Compound  Symmetry  Functional  Calculated minimum direct band gap [eV]  Directionally averaged hole effective mass (harmonic mean) [m₀]  Hill shear modulus [GPa]  Hill-averaged Young's modulus [GPa]  C11 [GPa]  C12 [GPa]
InTl2YCl6  No. 146  DFT-HSE06  4.475  1.034  3.89  10.70  23.82  17.25